Calculated properties

r2SCAN+rVV10 predicts that the reaction SiMe3(NMe2) → SiMe3* + NMe2* (dissociative adsorption) on W(110), with half a layer of O in threefold hollows (2×1) (1.13 nm² cell) has a Bader charge of reacting W (TS) of 0.67 e, a Bader charge of reacting O (TS) of -1.35 e, a Bader charge of reacting Si (TS) of 2.94 e and a Bader charge of reacting N (TS) of -1.23 e.